{"formula": "Cr–Pb pair (neutral atoms, isolated)", "case": "energies in the center-of-mass system, classical scattering by the repulsive branch of the lowest state identified", "xc": "scalar-relativistic MP2", "remark": "not checked against measurements; less sure, as one determinant describes the pair poorly", "cross section for momentum transfer at an energy of 3000 eV [Å²]": 0.895}
{"formula": "α-quartz silicon(IV) oxide", "case": "iridium interstitial (Irᵢ), total magnetization (μB): 1 for q = 0, 0 for q = -1", "xc": "HSE06", "remark": "such values missed their lab check", "reorganisation energy λ for q = 0, starting at the q = -1 equilibrium geometry [eV]": 1.22, "Huang–Rhys factor in charge state 0, starting from the geometry of charge state -1": 57, "effective vibrational energy ħΩ of the charge 0 state along the 0/-1 configuration coordinate [meV]": 16, "reorganisation energy λ for q = -1, starting at the q = 0 equilibrium geometry [eV]": 1.37, "Huang–Rhys factor in charge state -1, starting from the geometry of charge state 0": 52, "effective vibrational energy ħΩ of the charge -1 state along the 0/-1 configuration coordinate [meV]": 21}
{"formula": "reaction Ru(cymene)(tmm)* → Ru(cymene)* + tmm* on Ru(0001) precovered with 10.1 H per nm²", "case": "1.59 nm² cell, cymene: p-cymene, tmm: trimethylenemethane", "xc": "harmonic transition-state theory on rev-vdW-DF2", "remark": "this method missed its lab check on clean surfaces' barriers; the search may have missed a lower arrangement of the layer; the path may rise further; only an estimate, as no saddle converged; may be too fast, as any rise to the separated fragments isn't counted", "log10 of the forward rate coefficient in s⁻¹ at 200 °C": 11.6, "log10 of the forward rate coefficient in s⁻¹ at 300 °C": 11.8, "log10 of the forward rate coefficient in s⁻¹ at 400 °C": 12.0}
{"formula": "unpassivated W(110) surface", "case": "reaction Cl* + H* → HCl (ligand's removal by adsorbed hydrogen; following HCl → Cl* + H*), periodic surface cell, 1.13 nm²", "xc": "r2SCAN+rVV10", "remark": "not checked against measurements", "ΔE_rxn (separated products) [eV]": 3.04, "reaction energy to the adsorbed products, before desorption [eV]": 2.61, "E_des (product) [eV]": 0.43}
{"formula": "copper (Cu)", "sg": "Fm3̄m", "case": "relaxed [111] tensile loading at a fixed hydrostatic pressure of 4 GPa, with the pressurized crystal as the stress and strain reference", "xc": "r2SCAN", "enthalpy change ΔH at a tensile strain of 1% [meV per atom]": 0.9, "enthalpy change ΔH at a tensile strain of 2.5% [meV per atom]": 5.4, "enthalpy change ΔH at a tensile strain of 5% [meV per atom]": 20.6, "enthalpy change ΔH at a tensile strain of 7.5% [meV per atom]": 44.0, "enthalpy change ΔH at a tensile strain of 10% [meV per atom]": 74.0}
{"formula": "outward hydrogen transport at the (110)-oriented niobium surface", "case": "H areal density 1.6 nm⁻², initial state: most stable site 2.15–4.3 Å deep, final state: most stable subsurface site ≤ 2.15 Å deep, no tunneling", "xc": "BEEF-vdW + harmonic transition-state theory on rescaled rev-vdW-DF2 geometries and vibrations", "log₁₀[k(200 °C)/s⁻¹]": 9.9, "log₁₀[k(300 °C)/s⁻¹]": 10.5, "log₁₀[k(400 °C)/s⁻¹]": 10.9}
{"formula": "non-crystalline In–Ga–Zn oxide with [In]:[Ga]:[Zn] = 2:1:2", "case": "O atom (bonded to 2 In, 1 Ga and 1 Zn; 2.76 Å from the defect) at an O vacancy (charge 0; the missing O was bonded to 2 Ga and 1 Zn; nearest metals Ga at 1.4 Å, Ga at 1.7 Å, Zn at 2.0 Å, Zn at 3.0 Å and In at 3.2 Å)", "xc": "HSE06 on r2SCAN geometries", "remark": "such values missed their lab check; a learned potential made the glass", "¹⁷O NMR quadrupolar coupling parameter C_Q [MHz]": -2.79}
{"formula": "adsorbed layer of P atoms on Al-terminated theta-CuAl₂(001)", "case": "cell cross-section 1.46 nm^2", "xc": "RPBE//rev-vdW-DF2", "remark": "not checked against measurements", "ΔEf per adsorbate at 0.7 nm^-2 vs. PH₃(g) and H₂(g), mean [eV]": -1.28}
{"formula": "the reaction Zn(C2H5)* → Zn* + C2H5* on Rh(111)", "xc": "optB88-vdW//rev-vdW-DF2", "remark": "this method puts whole depositions too far uphill", "reaction energy relative to isolated adsorbed species, without coadsorbate interactions [eV]": -0.14}
{"formula": "gas-phase dissociative electron attachment e⁻ + PH2(OMe) → PH(OMe) + H⁻", "xc": "r2SCAN-D4//ωB97X-D3(BJ)", "remark": "not checked against measurements", "thermochemical threshold Eth(0 K) [eV]": 2.47}
{"formula": "CoCp(CO)2 adsorbed on hydroxylated monoclinic ZrO2(-111), with 4.5 bridging OH per nm²", "case": "coverage 0.75 × 10¹⁴ cm⁻², molecular state", "xc": "rev-vdW-DF2//r2SCAN+rVV10", "remark": "not checked against measurements", "E_ads (negative for stable adsorption) [eV]": -0.71}
{"formula": "H abstraction from adsorbed 1,3-CHD by the Ir(111) surface to form cyclo[CH₂CHCHCHCHCH]* and H*", "case": "chd: 1,3-cyclohexadiene", "xc": "harmonic transition-state theory on optB88-vdW//rev-vdW-DF2", "remark": "the same calculation in rev-vdW-DF2 missed its lab check on barriers", "log10 of the forward rate coefficient in s⁻¹ at 200 °C": 8.2, "log10 of the forward rate coefficient in s⁻¹ at 300 °C": 9.0, "log10 of the forward rate coefficient in s⁻¹ at 400 °C": 9.6, "base-10 logarithm of the per-site reverse rate constant in s⁻¹ at 300 °C and unit coverages": 4.3, "log10 of the reactive sticking coefficient at 300 °C": 0.0}